DFT results

At the HSE06 on r²SCAN geometries level, a Ga atom (bonded to 4 O; 3.18 Å from the defect) at an O vacancy (charge +2; the missing O was bonded to 1 In, 1 Ga and 1 Zn; nearest metals Zn at 2.2 Å, Ga at 2.5 Å, In at 2.7 Å, Ga at 3.2 Å and In at 3.4 Å) in amorphous InGaZnO4 generated with a cooling rate of 3 K/ps (remark: such values missed their lab check; a learned potential made the glass) shows a C_Q (e²qQ/h) of ⁷¹Ga of 19.2 MHz.
At the rev-vdW-DF2 level, the reaction SiH3Br* → SiH2Br* + H* on Si-terminated C49-TiSi2(021) (axes a < c < b) (remark: the saddle has no imaginary mode on a rigid slab) shows a d(Si–H) at the transition state for the bond being cleaved of 1.70 Å, a Q_ads^TS (Bader, net) of -0.39 e and a ZPE correction to Ea,fwd of -0.05 eV.
According to DD-r²SCAN, a H–O defect pair (H_i–O_i) in β-Si3N4 (net spin 1 μB at charge -2 and 0 μB at charge -3, in a metastable form at charge -3) (remark: one charge is never the lowest (negative U); the pair isn't bound at some charges; such values missed their lab check) has a free-to-bound emission linewidth at 0 K (hole capture in charge state -3) of 0.81 eV.
According to transition-state theory on r²SCAN+rVV10, the reaction O-H* + HfCp2Me2 → O-Hf(C5H5)Me2* + CpH (HfCp2Me2 = bis(cyclopentadienyl)dimethylhafnium) at a full inhibitor layer of trimethoxy(propyl)silane (bound by Si(nPr)(OMe)3 + H* → SiC5H13O2* + CH4O; 2.5 per nm²) on non-crystalline HfO2 with 6.7 surface OH groups per square nanometer (1.19 nm² cell, gas at 10 Pa) (remark: not checked against measurements; from a constrained structure, not a true saddle; one patch of a glass that a learned potential made; other bonds change too; the final products' energy is unknown; with estimated vibrations) has a log10 of the net rate per site in s⁻¹ at 150 °C, ignoring competing reactions of -41.1, a log10 of the net rate per site in s⁻¹ at 250 °C, ignoring competing reactions of -33.8 and a log10 of the net rate per site in s⁻¹ at 350 °C, ignoring competing reactions of -28.8.
At the PBEsol + Boltzmann transport with a constant mean free path level, Lu2Au (Pnma) (r2SCAN structure, axes b < a < c) (remark: the same calculation in r2SCAN missed its lab check; the mean Hall coefficient's sign depends on the scattering that is assumed) shows a normal Hall coefficient at 295 K (low field along a, negative for n-type conduction) of 10.2 ×10⁻¹⁰ m³/C, an ordinary Hall coefficient R0 at 295 K in a weak field parallel to b (negative for electron-like carriers) of -11.3 ×10⁻¹⁰ m³/C, an ordinary Hall coefficient R0 in the low-field limit (T = 295 K, H ∥ c, negative for electrons) of 8.25 ×10⁻¹⁰ m³/C and a direction-averaged ordinary low-field Hall coefficient RH at 295 K (negative for electrons) of 2.40 ×10⁻¹⁰ m³/C.
At the LAK on r²SCAN geometries level, an O atom (bonded to 1 In, 1 Ga and 1 Zn; 3.95 Å from the defect) at interstitial H (charge -1; as H on metal; nearest metals Ga at 1.8 Å, In at 1.9 Å, Ga at 2.8 Å, In at 3.1 Å and In at 3.3 Å) in amorphous oxide with a metal composition of In:Ga:Zn = 2:2:1 (remark: such values missed their lab check; a learned potential made the glass; usually not the lowest form at this charge) shows a C_Q (e²qQ/h) of ¹⁷O of 3.85 MHz.
According to r²SCAN+rVV10, CF4 adsorbed on the amorphous Al2O3 surface carrying 7.2 OH per square nanometre (coverage 0.90 per nm², intact) (remark: one small patch, and a learned potential made the glass; the surface is metastable, as it has a lower form; a bond of the surface opens) has an adsorption-induced deformation energy of the surface of 0.00 eV, a ΔE_def of the adsorbate of 0.01 eV, an interaction energy of the strained adsorbate and surface in the distortion/interaction analysis of -0.42 eV, an E_ads,nl (nonlocal dispersion part of the adsorption energy) of -0.22 eV, a ΔZPE_ads of 0.02 eV and a harmonic wavenumber of the highest-frequency adsorbate mode of 1267 1/cm.
At the a collision-limit estimate on ωB97M-V//PBE0-D3(BJ) with Lindemann falloff level, the gas-phase reaction ZrF3 → ZrF2 + F (remark: not checked against measurements; a ground state's spin is unsure) shows a decadic logarithm of the maximum rate coefficient in s⁻¹ at 300 °C in 100 Pa of N2 of -46.7.